When hexagonal Mn₂P (P6̄2m, #189) is calculated with SevenNet-0 (machine-learned potential), the ΔE_f is -0.54 eV/atom.

When hexagonal ReSeTe (P6̄m2, #187) is calculated with PBE+D3(BJ), the ΔE_f is 0.07 eV/atom.

We ran PBEsol on monoclinic Ta₂W₃CN₄ (Cm, #8) and found that its ΔE_f is -0.75 eV/atom.

When orthorhombic IrNi₂Si₆ (Immm, #71) is calculated with LAK (remark: doubtful: it includes the strain energy of another functional's geometry), the ΔE_f is -0.32 eV/atom.

When monoclinic Nb₃Ag (P2/m, #10) is calculated with PBEsol, the ΔE_f is 0.14 eV/atom.

We ran PBEsol on rhombohedral Mg₃Zn₄O₇ (R3m, #160) (ordered R3m structure with 43% unlike-atom pairs) and found that its ΔE_f is -2.00 eV/atom.

When hexagonal HfSiC₂ (P6₃mc, #186) is calculated with SCAN, the ΔE_f is -0.16 eV/atom.

We ran PW91 on tetragonal TaMoC₂ (P4/mmm, #123) and found that its ΔE_f is -0.28 eV/atom.

We ran PBEsol on orthorhombic Li₂AgCl₃ (Immm, #71) and found that its ΔE_f is -1.37 eV/atom.

When TlGaSSe (P-6m2) is calculated with r2SCAN+D3(BJ), the ΔE_f is -0.46 eV/atom.

We ran r2SCAN on tetragonal ScTaO₄ (P4̄m2, #115) (remark: doubtful: it includes the strain energy of another functional's geometry) and found that its ΔE_f is -3.36 eV/atom.

We ran PBE on monoclinic ErSmFe₁₇C₂ (Cm, #8) and found that its ΔE_f is -0.05 eV/atom.

We ran PBE on Sr3Zr2O7 (I4/mmm) and found that its ΔE_f is -3.18 eV/atom.

When Cs2PbSiO4 (P-3m1) is calculated with PBEsol, the ΔE_f is -1.09 eV/atom.

When rhombohedral Ag₂HCl (R3̄m, #166) is calculated with PBEsol, the ΔE_f is -0.06 eV/atom.

When hexagonal ZrS (P6₃/mmc, #194) is calculated with r2SCAN, the ΔE_f is -1.78 eV/atom.

We ran LDA on rhombohedral ScGa₂AlO₆ (R3, #146) (remark: doubtful: it includes the strain energy of another functional's geometry) and found that its ΔE_f is -2.84 eV/atom.

When orthorhombic PbGe₂S₃ (Immm, #71) is calculated with MACE-MPA-0 (machine-learned potential), the ΔE_f is -0.28 eV/atom.

When Gd10RhCd3 (P63/mmc) is calculated with PBE+U, the ΔE_f is -0.26 eV/atom.

When hexagonal WPCl (P6̄m2, #187) is calculated with PET-OMat-S (machine-learned potential) (remark: doubtful: it includes the strain energy of another functional's geometry), the ΔE_f is 0.02 eV/atom.

When monoclinic Ni₂Pt₂GeSi₃ (Pm, #6) is calculated with PBE, the ΔE_f is -0.53 eV/atom.

We ran PET-OMat-S (machine-learned potential) on monoclinic Pt₃PdGeSi₃ (Pm, #6) and found that its ΔE_f is -0.59 eV/atom.

When NiSnBr6 (R3) is calculated with rev-vdW-DF2, the ΔE_f is -0.79 eV/atom.

When cubic AlNbMo₂ (Fm3̄m, #225) is calculated with MACE-MPA-0 (machine-learned potential), the ΔE_f is -0.04 eV/atom.